When a W substitutional on Si (W_Si) in orthorhombic titanium disilicide (TiSi₂) (#70) (a < b < c axis setting) is calculated with RPBE (remark: not checked against measurements), the formation energy above that of the most favorable W site, at the Ti-rich extreme where the formation energy of a native defect falls to zero is 0.54 eV, the formation energy above that of the most favorable W site, at the Si-rich extreme where the formation energy of a native defect falls to zero is 5.59 eV and the formation energy above that of the most favorable W site, for chemical potentials at the middle of their allowed range is 3.06 eV. We ran r²SCAN+rVV10 on one Kr atom in porous organosilicate glass (SiCOH) with a CH3:Si ratio of 2:3 (Si₂₇C₁₈O₄₅H₅₄ model) (at the top of the barrier in one periodic cell's bottleneck, closest contact 2.92 Å between Kr of the gas and H of the glass, opening centred 2.56 Å from the nearest atom of the undisturbed structure) (remark: the glass is a bond-switching model) and found that its atoms-in-molecules (AIM) charge on krypton is 0.01 e, its maximum displacement d_max of any glass atom is 0.37 angstrom and its distortion energy of the glass matrix is 0.05 eV. We ran r²SCAN + defect scattering theory on Al substituting for La in an off-center position in cubic Al₂La (#227) (remark: not checked against measurements) and found that its residual resistivity increase per at.% of defects, dilute limit is 38.1 μΩ cm per at.%. We ran rev-vdW-DF2 on r²SCAN+rVV10 geometries on Pb single atom on pristine GaSe monolayer, free-standing (remark: not checked against measurements; the top is a crossing of two electronic states) and found that its through-sheet diffusion barrier from where the atom lands is 1.65 eV. We ran r2SCAN on the N–N complex (N_O–N_O) in monoclinic indium gallium zinc oxide (InGaZnO₄) (#10) (Ga and Zn ordered in rows, charge -1, C1 symmetry, atom: the defect's N with the shorter distance to its nearest Ga, with 2 Ga and 2 Zn as neighbours) and found that its largest eigenvalue of the on-site force-constant matrix (all other atoms held fixed) is 26.9 eV/Å², its on-site IFC (intermediate axis, other atoms fixed) is 21.5 eV/Å² and its on-site force constant along the softest direction (all other atoms fixed) is 11.3 eV/Å². We ran r²SCAN molecular dynamics on one impact of a neutral 15 eV He atom on clean (100)-oriented tungsten surface (incidence along the surface normal, impact parameter 1.18 Å with respect to first-layer W and 1.37 Å with respect to W at 1.5 Å depth, surface temperature 0 K, depth counted downward from the top host atom) (remark: one trajectory, not a mean) and found that its distance of the incident particle from the nearest target atom 264.1 fs into the simulation is 1.91 angstrom. When the etch step (*Si)3SiF + HCl(g) → (*Si)2SiClF + *SiH (HCl breaking the Si-Si back bond) on slab of Si(111) whose top-layer atoms are each capped with one F (supercell cross-section 1.15 nm²) is calculated with transition-state theory on HSE06-D3(BJ)//r²SCAN+rVV10 (remark: r2SCAN+rVV10 missed its lab check on barriers), the log10 of the forward rate per vacant site (s⁻¹) from the gas at a reactant partial pressure of 1 Torr and 25 °C is -26.9, the log10 of the forward rate per vacant site (s⁻¹) from the gas at a reactant partial pressure of 1 Torr and 250 °C is -14.0, the log10 of the forward rate per vacant site (s⁻¹) from the gas at a reactant partial pressure of 1 Torr and 600 °C is -7.0 and the decadic logarithm of the barrier-crossing rate constant in s⁻¹ from the adsorbed state at 25 °C is -20.0. When the decomposition of the NO adsorbate to N and O adatoms on rhodium (111) is calculated with RPBE//rev-vdW-DF2, the activation energy from the adsorbed reactant is 1.67 eV.